At the DD-PBE0 on HSE06 geometries level, the Be–Be complex (Be_{Ga}–Be_{Ga}) in beta-Ga₂O₃ (C2/m, no. 12) (charge -1, spin 1/2, on the Ga site with 4 O at a mean 1.84 Å and the Ga site with 4 O at a mean 1.84 Å, about Cs symmetry, nucleus: Ga with 6 O at 1.94 to 2.06 Å, 3.22 Å from the atom with the most spin) shows an e²qQ/h for ⁶⁹Ga of 7.71 MHz and a net unpaired spin inside the atomic Voronoi polyhedron of -0.001 electrons.
At the DFT-HSE06 level, the S–Fe complex (S_{N}–Fe_{Ga}) in wurtzite GaN (charge +1, spin 5/2, about C3v symmetry, nucleus: Ga with 4 N at 1.94 to 1.98 Å, 4.77 Å from the atom with the most spin) shows an e²qQ/h for ⁶⁹Ga of 8.63 MHz, an asymmetry parameter of the electric-field-gradient (EFG) tensor of 0.00, a net unpaired spin inside the atomic Voronoi polyhedron of 0.004 electrons, a site-projected net spin of s character (PAW sphere) of 0.001 electrons, a N_p↑ − N_p↓ in the atom's PAW sphere of 0.004 electrons and an atomic d spin population ρ_d (PAW sphere) of 0.001 electrons.